AgInW2O8 [P2] was studied in r2SCAN meta-GGA (remark: doubtful: it includes the strain energy of another functional's geometry), where its formation energy from the elements equals -1.97 eV/atom. Within DFT (PBEsol), cubic PbSrRu2O6 [Fm-3m] is found to have a formation energy from the elements of -1.41 eV/atom. A nanosheet of BiSb3Te6 was studied in LAK (remark: doubtful: it includes the strain energy of another functional's geometry), where its formation energy from the elements equals -0.05 eV/atom. Within DFT (PBEsol), monoclinic Ba2LaNbO6 [C2/m] is found to have a formation energy from the elements of -3.11 eV/atom. monoclinic Sc2YInO6 [Cm] was studied in SevenNet-0 (machine-learned potential), where its formation energy from the elements equals -3.00 eV/atom. Within DFT (PBE), monoclinic GeSi2 [Cm] (remark: doubtful: it includes the strain energy of another functional's geometry) is found to have a formation energy from the elements of 0.02 eV/atom. Within MS2, trigonal SnGeTe4 [P-3m1] (remark: doubtful: it includes the strain energy of another functional's geometry) is found to have a formation energy from the elements of -0.05 eV/atom. hexagonal InAlSe3 [P63/mmc] was studied in PET-OMAD-S (machine-learned potential), where its formation energy from the elements equals -0.55 eV/atom.